When CdZnSe2 (Pmc21) is calculated with DFT (PBEsol), the formation energy is -0.61 eV per atom.

When Cd2ZnS3 (No. 186) is calculated with evGW0@r2SCAN, the calculated band gap is 2.55 eV.

We ran DFT (PBEsol) on RhPt2Zn4 (No. 139) and found that its elastic constant C44 is 90.28 GPa, its Poisson's ratio (Hill average) is 0.339, its longitudinal speed of sound in a polycrystal is 4.520 km/s, its transverse speed of sound in a polycrystal is 2.231 km/s and its elastic Debye temperature is 302.1 K.

When beta-HfMo2O8 (No. 15) is calculated with r2SCAN meta-GGA (remark: without LO-TO splitting), the highest zone-center phonon frequency is 1025 cm⁻¹.

We ran PBEsol+SOC on CoNi3Al2 (P2/m) and found that its calculated band gap is 0.00 eV.

We ran optB88-vdW on Hf3TiC2N2 (No. 25) (on the lattice of Hf3ZrC2N2) and found that its density of states within about 0.2 eV of the Fermi level is 0.249 states/eV per atom.

We ran BLYP on Ta2Nb2Ru (No. 139) and found that its formation energy is -0.22 eV per atom.

We ran r2SCAN+SOC on CaAuAl (No. 129) and found that its volume is 21.9 Å³ per atom.